First-principles data

formula & symmetry & case & functional & remark & result \\
\hline
freestanding (001)-oriented monoclinic HfO$_{2}$ (P21/c) thin film with a thickness of 6 cation layers & - & with 2 adsorbed NH$_{3}$ per face in a 26 Å² surface unit cell & PBEsol on r2SCAN+rVV10 geometries & not checked against measurements & surface energy σ (mean of both faces, relative to the crystal and free NH3 at 0 K) 0.3 J m⁻²; energy measured from the monoclinic (P21/c) bulk and a reservoir of free NH$_{3}$ at 0 K 85.8 meV per cation; reaction energy per NH$_{3}$ taken up by the bare film (negative if exothermic) -1.140 eV \\
a free-standing (011) film of 5 cation layers cut from monoclinic (P21/c) Hf0.5Zr0.5O2 & - & Hf and Zr in alternate planes, bare & PBEsol on r2SCAN+rVV10 geometries & not checked against measurements & surface energy σ (mean of both faces) 1.7 J m⁻²; total energy relative to the bulk m-phase (P21/c) 799.4 meV per cation; absolute value of the vacuum-level discontinuity across the film 0.38 eV \\
(001)-oriented freestanding β-Ga$_{2}$O$_{3}$ (C2/m) film 6 cation layers thick & - & indexed on a 12.2 × 3.0 × 5.8 Å cell, 2×1 cell, with 1 × (O added as a peroxide) on each face per 37 Å² cell & r2SCAN+rVV10 & not checked against measurements & surface energy σ (mean of both faces, relative to the crystal and free O2 at 0 K) 1.7 J m⁻²; energy relative to the bulk β (C2/m) phase and free O2 at 0 K 330.9 meV per cation; surface peroxide formation energy E$_{f}$ per extra O atom (bare slab reference, O$_{2}$ reservoir, negative if favorable) -0.377 eV; absolute value of the vacuum-level discontinuity across the film 0.00 eV; ΔIP vs. bare film (bulk VBM reference, mean of both surfaces) -1.77 eV \\
freestanding (100)-oriented monoclinic ZrO$_{2}$ (P21/c) thin film with a thickness of 6 cation layers & - & surface peroxide formed by adding 2 O to each face of the 28 Å² cell & one-shot HSE06 on r2SCAN+rVV10 orbitals and geometries & not checked against measurements & surface energy σ (mean of both faces, relative to the crystal and free O2 at 0 K) 2.1 J m⁻²; energy measured from the monoclinic (P21/c) bulk and a reservoir of free O$_{2}$ at 0 K 607.3 meV per cation; surface peroxide formation energy E$_{f}$ per extra O atom (bare slab reference, O$_{2}$ reservoir, negative if favorable) 0.416 eV; ΔIP vs. bare film (bulk VBM reference, mean of both surfaces) 1.35 eV \\
free-standing (0001) film of 6 cation layers cut from layered hexagonal (P63/mmc) ZnO & - & Miller indices referred to a 3.4 × 3.4 × 4.4 Å cell, clean surface & PBEsol on r2SCAN+rVV10 geometries & not checked against measurements & surface energy σ (mean of both faces) 0.5 J m⁻²; relative energy (bulk P63mc wurtzite taken as zero) 221.0 meV per cation; energy of the crystal that it was cut from relative to the bulk wurtzite (P63mc) phase 122.7 meV per cation; absolute value of the vacuum-level discontinuity across the film 0.01 eV \\
cubic Mo & Im-3m & (6 5 -1) facet, miscut from (110), without reconstruction & r2SCAN+rVV10 on rescaled PBEsol geometries & not checked against measurements & surface energy σ 3.5 J m⁻² \\
cubic CoSi & P2$_{1}$3 & (3 1 0) slab, outer planes as cut: Co/Si/Co/Co at depths of 0.0/0.3/0.4/0.5 Å & optB88-vdW//rev-vdW-DF2 & not checked against measurements & surface energy σ (at mid-range chemical potentials) 2.5 J m⁻² \\
CoSi$_{2}$ & - & (1 3 2) slab, structure: fluorite (C1), reconstruction: none, vicinal to: (111), terrace termination: full Si-Co-Si layer, edge termination: third lowest in PBEsol energy at mid-range μ, least coordinated atom: Co (CN 4), Si deficiency relative to bulk and terraces: 1 per period & LDA on rescaled PBEsol geometries & not checked against measurements & surface energy σ (chemical potentials midway between the pure elements' limits) 2.4 J m⁻² \\
a free-standing (01-12) film of 14 cation layers cut from α (corundum, R-3c) Al2O3 & - & indexed on a 4.8 × 4.8 × 13.0 Å cell, bare & LDA on r2SCAN+rVV10 geometries & not checked against measurements & surface energy σ (mean of both faces) 2.0 J m⁻²; energy relative to the bulk α (corundum, R-3c) phase 220.1 meV per cation; absolute value of the vacuum-level discontinuity across the film 0.00 eV \\
hexagonal TaSi$_{2}$ & P6$_{4}$22 & (11-21) slab, outer planes as cut: Si/TaSi/Si/TaSi at depths of 0.0/0.1/1.5/1.6 Å & optB88-vdW//rev-vdW-DF2 & not checked against measurements & surface energy σ 2.5 J m⁻² \\
freestanding (101)-oriented rutile TiO$_{2}$ (P42/mnm) film 6 cation layers thick & - & biaxially strained by +2%, no adsorbates & r2SCAN on r2SCAN+rVV10 geometries & not checked against measurements & surface energy σ (mean of both faces, relative to the equally strained crystal) 1.2 J m⁻²; absolute value of the vacuum-level discontinuity across the film 0.01 eV \\